Calculated properties

ScPd2Au (Pmmn) / r²SCAN / density of electronic states at εF 0.39 per eV per atom
VMo14Cr (P4/mmm) / r²SCAN / imaginary part of the interband dielectric function at 0.5 eV 35 / imaginary part of the interband dielectric function at 0.75 eV 24 / imaginary part of the interband dielectric function at 1 eV 24 / imaginary part of the interband dielectric function at 1.25 eV 26 / imaginary part of the interband dielectric function at 1.5 eV 32 / imaginary part of the interband dielectric function at 2 eV 31
C12H8CaN2O6 (P21/c) / HSE06 / computed minimum direct energy gap 3.87 eV / computed band gap in the presence of spin-orbit coupling 3.87 eV
Sc3Cu8Ag (P3m1) / r²SCAN / cell volume per atom 14 Å^3/atom